Simulation summary

When an isolated Zr⁰–Au⁰ atom pair (lowest state found, head-on (180° c.m. scattering), c.m. energies) is calculated with scalar-relativistic r2SCAN (remark: not checked against measurements), the internuclear separation at closest approach for E = 300 eV is 0.964 Å, the internuclear separation at closest approach for E = 1000 eV is 0.726 Å and the internuclear separation at closest approach for E = 3000 eV is 0.530 Å.
When the etch step (*C)3SiH + HF(g) + HF(g) → (*C)3SiF + HF(g) + H2(g) (HF replacing H, with a second HF as the proton's relay) on SiC (4H polytype, (0001) surface, each top Si singly H-terminated) (0.98 nm² supercell) is calculated with HSE06-D3(BJ)//r2SCAN+rVV10 (remark: on the hexagonally stacked one of this polytype's two terraces), the calculated thin-slab bandgap (before the etch step, surface states included) is 3.44 eV, the highest occupied level of the slab relative to the vacuum level before reaction is -6.51 eV, the vacuum-aligned LUMO level of the starting slab is -3.07 eV, the calculated band gap of the thin slab at the transition state, including surface states is 3.39 eV, the calculated electronic band gap of the thin slab model at the end of the step, including surface states, with any evolved gas removed is 3.42 eV and the E_HOMO − E_vac of the slab (after the step, any gaseous product desorbed) is -6.71 eV.
When CCHCHC on the silicon-terminated (021) surface of C49-phase TiSi2 (lattice parameters a < c < b) is calculated with optB88-vdW//rev-vdW-DF2 (remark: the same calculation in rev-vdW-DF2 missed its lab check), the formation energy referenced to gas-phase CH4 and H2 is 4.75 eV.
We ran r2SCAN ΔSCF on r2SCAN+rVV10 geometries on an O atom (in CH4AlO; bonded to H and Al; accepting an H bond from O) of the adsorbed product of the step O-AlMe2* + H2O → O-AlMe(OH)* + CH4 (earlier: AlMe3 monomer binds at O-H and loses Me as CH4) on amorphous InGaZnO4 with 6.9 OH per nm² (coverage 0.86 per nm²) (remark: not checked against measurements; one small patch, and a learned potential made the glass; the surface is metastable, as it has a lower form; the product may have lower forms) and found that its oxygen 1s core-electron binding energy shift (ΔCEBE) from O bonded to 2 H in gaseous H2O is -4.26 eV, its initial-state contribution to the O 1s core-level shift relative to O bonded to 2 H in gas-phase H2O is -1.58 eV and its O 1s final-state shift (screening part only) vs. O bonded to 2 H in H2O(g) is -2.68 eV.